Computed values

- Hg2CdTe2S (space group Cmc2_1, No. 36): r²SCAN+rVV10 elastic constant (C44) 11.4 GPa, elastic constant (C55) 10.8 GPa, elastic constant (C66) 12.7 GPa
- La4AgAuN (space group Cmcm, No. 63): r2SCAN elastic constant (C11) 90.7 GPa, elastic constant (C12) 53.0 GPa, elastic constant (C13) 39.2 GPa, elastic constant (C22) 101 GPa, elastic constant (C23) 53.9 GPa, elastic constant (C33) 90.3 GPa